Calculations on NbMo3Te8 (space group Pm) with DFT (LDA) (remark: doubtful: it includes the strain energy of another functional's geometry) yield a heat of formation of -0.33 eV atom⁻¹.
With DFT-PBEsol, we obtain for Mg6Al2ScGaO12 (space group Pm) an enthalpy of mixing ΔH_mix from the R3m end members Mg3AlGaO6 and Mg3AlScO6 of -3.242 meV per atom.
With AM05, we obtain for the (100) surface of Nb4Ta2C3 (space group C2/m) (8.1 Å film) a work function Φ of 3.11 eV.
Calculations on TiSeTe (space group P-6m2) with DFT-PBE yield an average DOS within approximately ±0.4 eV of the Fermi level of 0.664 states/eV per atom.
With DFT-r2SCAN, we obtain for InGa2AlSb4 (space group Cm) a heat of formation of -0.23 eV atom⁻¹.
With PBE+D3, we obtain for AlIn2P2As (space group Cm) a heat of formation of -0.35 eV atom⁻¹.
Calculations on Ag substituting for Mg (site 3 of 3) in Mg3CdZn2O6 (space group P3m1) (1 in 9) with DFT-PBE yield a ΔE_sub of 6.16 eV.
Calculations on Ag2CO3(001) (space group P2_1/m) (film thickness 10.0 Å) with LAK (remark: doubtful: it includes the strain energy of another functional's geometry) yield a surface formation energy of 0.55 J m-2.